Calculated properties

In experiments on unstrained AlN (zincblende, F-43m), the band gap is 5.34 eV. At the evGW0@r²SCAN level, cubic aluminium nitride (space group F4̄3m) (+2% biaxial strain in (001), no Poisson relaxation) shows a calculated band gap of 5.07 eV. At the r²SCAN+D3(BJ) level, ordered Ge₀.₇₅Sn₀.₂₅ (space group C2/m) shows a calculated band gap of 0.00 eV. When S (Fddd) at ambient pressure is measured, the band gap is 2.65 eV (298 K). At the HSE06+D3 level, elemental sulfur (space group Cmme) (P = 1.5 GPa) shows a calculated band gap of 1.60 eV. At the HSE06 level, CuNiSn4 (space group R-3m) shows a calculated band gap of 0.00 eV. According to DSH, HfSn₄S₆Se₄ (space group P3m1) has a calculated band gap of 1.22 eV. At the HSE06+D3(BJ) level, BiSbTe₃ (space group P2/m) (P = 0.5 GPa) shows a calculated band gap of 0.35 eV. At the PBE0 level, LuSi₂TaO₈ (space group I4̄) (at the lattice parameters of LaSi₂TaO₈) shows a calculated band gap of 5.68 eV. At the HSE03 level, aluminium diboride (space group P6/mmm) shows a calculated band gap of 0.00 eV. At the r²SCAN+rVV10 level, Ru₂Pt (space group I4/mmm) shows a calculated band gap of 0.00 eV. At the HSE06 level, BaGa₂Te₄ (space group P4/nbm) shows a calculated band gap of 1.29 eV. According to r²SCAN, BaAg₂TiF₈ (space group P2/m) (+1.5% biaxial strain in (100), no Poisson relaxation) has a calculated band gap of 2.37 eV. According to HSE06, ZnWO4 (space group P2/c) (-1.2% uniaxial strain along [001]) has a calculated band gap of 4.41 eV.